Calculated properties

| formula | symmetry | system | functional | remark | result |
|---|---|---|---|---|---|
| α-quartz GeO$_{2}$ | #152 | complex formed by a substitutional F impurity at the O site and a missing Ge atom, 0 charge state, S = 1/2, symmetry close to C1 | DD-PBE0 on HSE06 geometries | - | total spin population on the F atoms 0.00 electrons; total spin population on the Ge atoms -0.01 electrons; total spin population on the O atoms 1.01 electrons |
| substitutional Ta on the Si site 2.8 Å below the Si/Ti-terminated C54-TiSi$_{2}$(131) surface | - | cell edges a₀ < b₀ < c₀ | RPBE on rescaled rev-vdW-DF2 geometries | the same calculation in rev-vdW-DF2 missed its lab check on pure metals | Ta_Si defect formation energy with chemical potentials from solid Ta and solid Si 1.15 eV; E$_{seg}$ (vs. equivalent site 4.6 Å deep, negative when this site is preferred) -0.37 eV |
| ordered ZnSe$_{0.25}$S$_{0.75}$ | #215 | substitutional Co impurity at the Zn site, chemically ordered alloy | r2SCAN with HSE06 band edges | not converged with the cell's size; less sure for a partly filled d or f shell; a charge may not be stable; the host's gap may be too narrow; this method missed its lab check | (+/0) donor level above the valence band 0.03 eV; donor ionization energy (+/0) 3.00 eV |
| HfO$_{2}$ | #29 | complex formed by a substitutional F impurity at the O site and a substitutional Ti impurity at the Hf site, charge -1, spin 1, on the O site with 3 Hf at a mean 2.10 Å, about C1 symmetry, nucleus: Hf with 7 O at 2.06 to 2.23 Å, 3.32 Å from the atom with the most spin | HSE06 | the electron may be partly the host's own | atomic spin population (Voronoi partitioning) 0.010 electrons; integrated d spin density inside the atomic PAW sphere 0.009 electrons |
| rutile SnO$_{2}$ | - | substitutional Os impurity at the Sn site, charge +1, spin 3/2, about D2h symmetry, nucleus: O with 3 Sn at 2.05 to 2.08 Å, 3.79 Å from the atom with the most spin, mean of 4 alike | HSE06 | - | isotropic ¹⁷O hyperfine constant A$_{iso}$ -2.96 MHz; anisotropic part b of the ¹⁷O hyperfine interaction (A∥ = a$_{iso}$ + 2b) -0.51 MHz; e²qQ/h for ¹⁷O 6.73 MHz; η$_{EFG}$ 0.20; atomic spin population (Voronoi partitioning) 0.012 electrons; l = 0 projected spin population in the atom's PAW sphere 0.001 electrons |
| gaseous Ni(allyl)(hfac) | - | name: (allyl)(hexafluoroacetylacetonato)nickel | binary-encounter-Bethe (BEB) theory on G0W0 levels//ωB97X-D3(BJ) | not checked against measurements | σ$_{ion}$ (total, electron impact, 10 eV) 0.236 Å²; σ$_{ion}$ (total, electron impact, 12 eV) 0.895 Å²; σ$_{ion}$ (total, electron impact, 15 eV) 2.39 Å²; σ$_{ion}$ (total, electron impact, 20 eV) 6.84 Å²; σ$_{ion}$ (total, electron impact, 30 eV) 15.6 Å²; σ$_{ion}$ (total, electron impact, 50 eV) 24.8 Å² |
| SiGe:Cd (F-43m, N_Cd = 7.3×10²⁰ cm⁻³, 3.12% of Si sites) | - | periodically doped ordered alloy, neutral impurities, r2SCAN cell parameters from before doping, excluding SOC | TASK on r2SCAN geometries | not checked against measurements; its carriers are neither clearly free nor bound | energy shift of the bottom of the conduction band on doping, with the cores of the host atoms lined up 0.077 eV; spectral weight P$_{Km}$(k) of the conduction band edge state 96 %; Cd contribution to the conduction band minimum 0.8 %; CBM exchange splitting ΔE$_{ex}$ (minority − majority) 0.002 eV |
| O_i near the interfaces of Hf$_{0.5}$Zr$_{0.5}$O$_{2}$ with a SiO$_{2}$ interlayer on Si(001) | - | d = 0.9 Å into a-SiO$_{2}$ from interface #1, Si(001) (upper face)/SiO$_{2}$, CN = 2 (to Si) for q = +1, CN = 2 (to Si) for q = -2 | TASK | one site in one model; shallow levels aren't counted; the defect moves or rebonds away from this site; its depth differs with its charge | thermodynamically stable charge state across the entire band gap of Si -2 e |
| bare Pd(111) | - | reaction WCl5 → WCl4* + Cl* (dissociative adsorption), 1.05 nm² cell | r2SCAN+rVV10 | its electronic state is in doubt; r2SCAN+rVV10's magnetism here may be an artefact | TS bond length of the W–Cl bond that is cleaved 3.10 angstrom; lower limit of the transition-state imaginary frequency 54 cm^-1 |
| clean amorphous InGaZnO$_{4}$ after addition of HCl at 6.0 nm⁻² | - | recoil ejection of GaCl from the surface, kick along the outward normal to the group GaCl as a whole with ligands that it shared with its neighbours, which has 4 Ga-O and 1 Cl-Zn bonds to the surface and whose Ga lies 3.52 Å below the highest atom, 1.16 nm² cell at 0 K, one trajectory after a recoil of 14.28 eV, the departing fragment being the kicked atoms with any ligands that hung on them, less any that have broken away | r2SCAN molecular dynamics | may be off, as the trajectory didn't conserve energy well; a learned potential made the glass | force pulling the departing fragment back at t = 106.3 fs 1.04 eV/Å; force pulling the departing fragment back at t = 133.3 fs 2.36 eV/Å; force pulling the departing fragment back at t = 167.8 fs -1.80 eV/Å; force pulling the departing fragment back at t = 202.3 fs 1.32 eV/Å; force pulling the departing fragment back at t = 248.8 fs 1.32 eV/Å |
| α-cristobalite SiO$_{2}$(101) surface with 4.9 single silanol groups per nm² | - | band of the rock of CH3 bonded to N (mixed with the antisymmetric deformation of CH3 bonded to N; the highest in wavenumber of 3 such; one mode per cell) at the reacting site before the step O-Hf(C5H5)(NMe2)(OH)* + H2O → O-Hf(C5H5)(OH)2* + HNMe2 (earlier: HfCp(NMe2)3 binds at O-H and loses NMe2 as HNMe2, then H2O replaces the grafted group's NMe2 with OH, releasing HNMe2), lateral cell size 1.6 nm² | r2SCAN+rVV10 | not checked against measurements | IR band intensity per simulation cell (electric field along the surface normal) 7.4 km/mol |
| non-crystalline Sc$_{2}$O$_{3}$ | - | one H2 molecule, at one cell's bottleneck, in a ring of 4 Sc and 4 O atoms, centred 1.4 Å from the nearest atom of the undisturbed glass, closest contact H to O 1.59 Å | r2SCAN+rVV10 | a learned potential made the glass; bonds of the glass change; for the intact gas, which may also react with the glass; a lower path may be missing | hop length d over the migration barrier 5.0 angstrom; maximum net displacement of a glass atom in the jump over the barrier 0.3 angstrom; migration energy E$_{m}$ for that individual jump from its shallower side, computed with coarser settings 1.19 eV; migration energy E$_{m}$ for that individual jump from its deeper side, computed with coarser settings 1.27 eV |